Calculated properties

Sc2Nb3Ge3 in Amm2 was studied in r2SCAN, where its elongation of the equilibrium shape equals 1.05, its flatness of the equilibrium shape equals 1.06, its share of the equilibrium shape on its main form of face equals 25.5 %, its mean surface energy of the equilibrium shape equals 1.90 J/m², its formation energy of a 5 nm particle equals -0.432 eV per atom and its sphericity of the equilibrium shape equals 0.95.
L12 Pd$_{3}$Cr was studied in r2SCAN, where its volume equals 14.7 Å³ per atom.
Ni$_{4}$PrB in #191 was studied in r2SCAN, where its volume equals 12.8 Å³ per atom.
Zn vacancy in Zn2SiSe4 in I-42m was studied in the study of a defect (r²SCAN, against HSE06's band edges, with one trapped carrier's self-interaction removed), where its defect's formation energy in mid-gap, under the growth that favours it equals 0.49 eV.
Ni3IrSi8 in Pm-3m was studied in r2SCAN, where its density equals 6.06 g/cm³, its energy above competing phases equals -6 meV/atom, its cohesive energy equals 5.28 eV/atom and its states at Fermi level equals 0.18 per eV per atom.
CaLaMgTaO6 in P21 (no spin) was studied in r²SCAN+rVV10, where its volume equals 12.2 Å³ per atom.
Within PBEsol, AlTi$_{4}$Ge$_{7}$ in #119 is found to have a density of 6.45 g/cm³, an energy above competing phases of -3 meV/atom and a states at Fermi level of 0.24 per eV per atom.
GaMg$_{2}$SbN$_{4}$ in #7 was studied in r2SCAN, where its net moment equals 0.00 μB per atom.
Within r²SCAN+rVV10, HfSc$_{5}$C$_{4}$(001) surface in #12 is found to have a work function of 2.98 eV.
Ca2NiScPO3 in P4/nmm was studied in r2SCAN, where its density equals 3.84 g/cm³, its energy above competing phases equals 101 meV/atom, its cohesive energy equals 5.70 eV/atom and its states at Fermi level equals 0.17 per eV per atom.
Within HSE06, stannite Cu2HgGeTe4 in I-42m is found to have an energy of formation of -0.23 eV per atom.
Within r2SCAN, Sc5CN4 in I4/m is found to have a bulk modulus of 201 GPa.
Within r²SCAN+rVV10, a native Cd interstitial in ordered Hg$_{0.2}$Cd$_{0.8}$S in #160 is found to have a change of the cell's net moment with one Cd atom added of 0.00 μB.
Within r2SCAN, Nb$_{2}$C in #164 (anion: C) is found to have an energy of hydrolysis to CH4 of -1.38 eV per H₂O.
Within HSE06, ZrCl$_{3}$ in #12 is found to have a theoretical band gap of 1.27 eV.
Na2GdCl5 in Pnma was studied in r2SCAN (remark: the magnetic order is undecided), where its largest atomic moment equals 6.96 μB, its magnetisation equals 0.43 T and its lead of parallel spins over the best other order equals 0.0 meV per magnetic atom.